Crystal  Symmetry  System  Theory  Remark  Result
Mn-Ir compound Mn₃Ir  No. 194  -  PBE  -  density of states N(E) averaged over approximately EF ± 0.2 eV 1.103 states/eV per atom
hafnium disulfide (HfS₂)  No. 122  (110) surface plane, film 5.8 angstroms in thickness  PBE0@PBE  doubtful: the cells may differ in a second way, such as a distortion that only some of them made, so their differences needn't come from the stated change  electron affinity (EA) 3.9 eV
GeSi₉  No. 160  neutral silicon vacancy (VSi) (site 1 of 9), supercell of 30 atoms, under silicon-rich conditions  PBE  doubtful: it includes the strain energy of another functional's geometry  defect formation energy 3.2 eV
L12 lanthanum tristannide  -  (111) surface plane, film 5.6 angstroms in thickness  SevenNet-l3i5 (machine-learned potential)  -  surface formation energy 0.3 J m⁻²